formula	symmetry	theory	mean Bader basin volume V<sub>Bader</sub> of Pt [Å³]	mean Bader basin volume V<sub>Bader</sub> of Ac [Å³]	mean Bader basin volume V<sub>Bader</sub> of I [Å³]
PtAcI	P-3m1	r2SCAN+rVV10	26.9	25.5	51.6